Calculated properties

According to r2SCAN+D3(BJ), monoclinic Hf2Zr2Se5Te3 [Pm] has a density of states N(E) averaged over approximately EF ± 0.4 eV of 0.146 states/eV per atom and an ω_max(Γ) of the simulation cell of 236.4 1/cm. At the HSE level, hexagonal Sc2AuZnSi2 [P-6m2] (remark: doubtful: it relaxed to a cell whose proportions differ from the given one's by over 8%) shows a softest optical mode frequency at q = 0 (negative if unstable) of -69.29 1/cm. According to r²SCAN, tetragonal WAl [P4/mmm] (fixed TiAl cell) (remark: without LO-TO splitting) has a highest Γ-point phonon frequency of 333 1/cm. At the MACE-MPA-0 (machine-learned potential) level, HfGe2 [Cmcm] (-4.5% biaxial strain in the (010) plane) (remark: without LO-TO splitting) shows a highest Γ-point phonon frequency of 270 1/cm. At the r²SCAN level, AgFeS2 [I-4] (remark: without LO-TO splitting) shows a highest Γ-point phonon frequency of 368 1/cm. According to r²SCAN, YNbGa [P4/nmm] (on the lattice of YNbSi) has an intrinsic resistivity at 300 K of 26.3 μΩ·cm. According to HSE, cubic Ra2ZrSnO6 [Fm-3m] (+1% equibiaxial strain in (001)) has a calculated lowest direct band-gap energy E_dir of 5.352 eV. At the GGA-PBEsol level, tetragonal Pt5ZnSe [P4/mmm] (remark: without LO-TO splitting) shows a highest Γ-point phonon frequency of 196 1/cm. According to r²SCAN, monoclinic Cd2ZnO3 [Cc] (under an applied pressure of 10 GPa) (remark: without LO-TO splitting) has a highest Γ-point phonon frequency of 506 1/cm. At the PET-OMat-S (machine-learned potential) level, Ca3In6BiSb2 [C2/m] shows a speed of sound (shear waves, polycrystal) of 1.482 km/s and a ΘD (elastic) of 162.9 K. According to MACE-MPA-0 (machine-learned potential), orthorhombic La2CdSi [Pmmm] (remark: doubtful: it relaxed to a cell whose proportions differ from the given one's by over 8%) has a bulk modulus B of 53 GPa. At the N12 level, trigonal MgCd2STe2 [P3m1] shows a conduction-band effective mass of 0.12 m₀. According to r²SCAN, cubic K2HfNbO6 [Fm-3m] (remark: doubtful) has an intrinsic resistivity at 300 K of 43.5 μΩ·cm. According to r²SCAN, orthorhombic NbTaV [Imma] has a longest Nb–X distance (X = first-shell neighbor) of 3.264 Å. According to DFT-LDA, orthorhombic Co3Ga2Ge [Cmmm] has an E_f of -0.23 eV per atom. At the RPA@r2SCAN level, cubic Pt3AuAl8 [Pm-3m] shows an E_f of -0.80 eV per atom.